According to rev-vdW-DF2, CH$_3$CH(CH$_2$)CH$_3$ adlayer on Al-terminated Al$_3$Ti(110) (cell cross-section 1.4 nm^2) (remark: lies above a mixture of thinner and denser layers in rev-vdW-DF2) has a work function (1.4 per nm²) of 4.31 eV, a mean Bader charge per adsorbate (1.4 per nm²) of -0.70 e, a work function (2.1 per nm²) of 4.27 eV and a mean Bader charge per adsorbate (2.1 per nm²) of -0.70 e.

At the PBEsol on rescaled r2SCAN geometries level, a free-standing 0.51 nm thick (111) film of cubic CoSi (space group P2$_1$3) (8-atomic-layer slab, asymmetrically terminated, top ending in Co and truncated 0.71 Å above the next Si layer) (remark: this method missed its lab check on elements' work functions) shows a work function (mean of the top and bottom faces) of 4.89 eV.

At the r2SCAN level, a free-standing 3.01 nm thick (111) film of RuAl (space group Pm-3m) (35 atomic layers, both faces Al-terminated) (remark: this method missed its lab check on elements' work functions) shows a work function of 4.55 eV.

According to PBEsol on rescaled r2SCAN geometries, a free-standing 0.43 nm thick (0001) film of hexagonal Ru (space group P6$_3$/mmc) (2-layer slab) (remark: this method missed its lab check on elements' work functions) has a work function of 5.16 eV.

At the rev-vdW-DF2 level, Al/Ni-terminated NiAl(110) with an adlayer of O atoms (cell cross-section 0.94 nm^2) shows a work function (1.1 per nm²) of 4.96 eV, a mean Bader charge per adsorbate (1.1 per nm²) of -1.53 e, a work function (4.3 per nm²) of 5.17 eV, a mean Bader charge per adsorbate (4.3 per nm²) of -1.53 e, a work function (8.5 per nm²) of 5.76 eV and a mean Bader charge per adsorbate (8.5 per nm²) of -1.51 e.

According to r2SCAN+rVV10, bare Cu(100) following chlorine adsorption, 11.8 × 10¹⁴ cm⁻² Cl added (1.01 nm^2 surface supercell) (remark: a rebuilt layer, which a real surface needn't reach; this method missed its lab check on level shifts) has a work function of 5.87 eV and a change in work function from the unmodified surface of 1.28 eV.

According to r2SCAN, a free-standing 1.2 nm diameter [100] nanowire of CoSi2 (space group Fm-3m) (48 atoms per repeat, as Co16Si32) (remark: this method missed its lab check on elements' work functions; magnetic here, unlike the bulk, perhaps spuriously) has a work function of 4.54 eV.

According to RPBE on rescaled r2SCAN geometries, a free-standing 0.78 nm thick (001) film of tetragonal MoSi$_2$ (space group I4/mmm) (6-atomic-layer slab, Si-terminated on both sides, unrelaxed spacing of 1.29 Å to the subsurface Mo layer, ordered F adlayer of 9.7 atoms/nm² on the top surface) (remark: this method missed its lab check on elements' work functions) has a work function (mean of the top and bottom faces) of 5.33 eV.

According to rev-vdW-DF2, an adlayer of atomic Ti on Si/Ti-terminated C54-TiSi2(131) (axes a < b < c) (cell cross-section 1.11 nm^2) (remark: lies above a mixture of thinner and denser layers in rev-vdW-DF2; the program warned about an electronic state) has a work function (10.9 per nm²) of 3.87 eV, a mean Bader charge per adsorbate (10.9 per nm²) of 0.38 e, a work function (12.7 per nm²) of 4.00 eV and a mean Bader charge per adsorbate (12.7 per nm²) of 0.36 e.

At the rev-vdW-DF2 level, OH-covered Ru/Si-terminated RuSi(110) in the CsCl structure (cell cross-section 0.97 nm^2) shows a work function (1.0 per nm²) of 5.10 eV, a mean Bader charge per adsorbate (1.0 per nm²) of -0.81 e, a work function (4.1 per nm²) of 5.07 eV, a mean Bader charge per adsorbate (4.1 per nm²) of -0.79 e, a work function (6.2 per nm²) of 4.88 eV and a mean Bader charge per adsorbate (6.2 per nm²) of -0.79 e.

At the rev-vdW-DF2//r2SCAN+rVV10 level, bare Rh(100) following oxygen adsorption, 7.0 × 10¹⁴ cm⁻² O added (1.15 nm^2 surface supercell) (remark: r2SCAN+rVV10 missed its lab check on level shifts) shows a work function of 5.86 eV and a change in work function from the unmodified surface of 0.48 eV.

At the RPBE//r2SCAN+rVV10 level, bare Al(110) following oxygen adsorption, 8.9 × 10¹⁴ cm⁻² O added (0.90 nm^2 surface supercell) (remark: a rebuilt layer, which a real surface needn't reach; r2SCAN+rVV10 missed its lab check on level shifts) shows a work function of 4.04 eV and a change in work function from the unmodified surface of 0.01 eV.

According to rev-vdW-DF2, an adlayer of SiH3 on Sc/Si-terminated ScSi(010) (axes c < a < b) (1.16 nm² cell) has a work function (3.4 per nm²) of 4.89 eV, a mean Bader charge per adsorbate (3.4 per nm²) of -0.59 e, a work function (4.3 per nm²) of 5.13 eV, a mean Bader charge per adsorbate (4.3 per nm²) of -0.55 e, a work function (5.2 per nm²) of 5.24 eV and a mean Bader charge per adsorbate (5.2 per nm²) of -0.51 e.

At the r2SCAN+rVV10 level, initially bare Ir(111), after adsorbing 1.3 S per nm² (0.76 nm² cell) (remark: this method missed its lab check on level shifts) shows a work function of 5.49 eV and a change in work function from the unmodified surface of -0.16 eV.

According to rev-vdW-DF2, a CH3COCHCOCH3 adsorbate layer on the molybdenum (110) surface (1.12 nm² cell, acac: acetylacetonate) (remark: a forced packing, past saturation) has a work function (4.5 per nm²) of 3.83 eV and a mean Bader charge per adsorbate (4.5 per nm²) of -1.39 e.

According to rev-vdW-DF2, a layer of adsorbed CN on Si-terminated HfSi(210) (lattice parameters b < c < a) (cell cross-section 1.07 nm^2) (remark: the surface itself rearranges; at best metastable in rev-vdW-DF2; may be far too high, as forms that rebuild the surface were set aside) has a work function (11.2 per nm²) of 7.58 eV and a mean Bader charge per adsorbate (11.2 per nm²) of -1.02 e.

At the r2SCAN+rVV10 level, pseudomorphic Pt on bare TiC(100) (3 monolayers) shows a work function of 5.61 eV, a shortest distance from the first layer to substrate C of 1.99 Å, a Bader charge per atom of the first layer of -0.19 e, a magnitude of the top layer's Hirshfeld spin moment per atom of 0.00 μB and a top layer's d-band centre relative to the Fermi level of -2.05 eV.

According to RPBE on rescaled r2SCAN geometries, a free-standing 1.35 nm diameter [100] nanowire of CuAl2 (space group I4/mcm) (60 atoms per repeat, as Al40Cu20) (remark: this method missed its lab check on elements' work functions; partly reconstructed from the ideal cut) has a work function of 4.23 eV.

At the r2SCAN+rVV10 level, a fully strained (unrelaxed in-plane) epitaxial Cu layer on Ru(0001) (1 ML coverage) shows a work function of 4.64 eV, a shortest distance from the first layer to substrate Ru of 2.60 Å, a Bader charge per atom of the first layer of 0.00 e, a magnitude of the top layer's Hirshfeld spin moment per atom of 0.00 μB and a top layer's d-band centre relative to the Fermi level of -2.41 eV.

At the PBEsol on rescaled r2SCAN geometries level, a free-standing 2.99 nm thick (110) film of cubic TiN (space group Fm-3m) (20-layer slab) (remark: this method missed its lab check on elements' work functions) shows a work function of 3.16 eV.

At the r2SCAN+rVV10 level, Al on free-standing graphene with an N_4 divacancy (N substituting rim carbons) (adsorption site, 70-atom periodic sheet) shows a work function (on the atom's side) of 3.63 eV.

According to r2SCAN+rVV10, pseudomorphic Zr on clean ZrN(100) (1 ML coverage) has a work function of 3.97 eV, a shortest distance from the first layer to substrate N of 2.23 Å, a Bader charge per atom of the first layer of 0.28 e, a magnitude of the top layer's Hirshfeld spin moment per atom of 0.70 μB and a top layer's d-band centre relative to the Fermi level of 1.47 eV.

At the r2SCAN+rVV10 level, a fully strained (unrelaxed in-plane) epitaxial Ir layer on Nb(110) (2 ML film) shows a work function of 5.49 eV, a shortest distance from the first layer to substrate Nb of 2.65 Å, a Bader charge per atom of the first layer of -0.46 e, a magnitude of the top layer's Hirshfeld spin moment per atom of 0.65 μB and a top layer's d-band centre relative to the Fermi level of -1.91 eV.

According to rev-vdW-DF2, an adlayer of CN on Al/Sc-terminated Al3Sc(111) (1.16 nm² cell) (remark: the surface itself rearranges; at best metastable in rev-vdW-DF2; may be far too high, as forms that rebuild the surface were set aside) has a work function (10.3 per nm²) of 6.33 eV.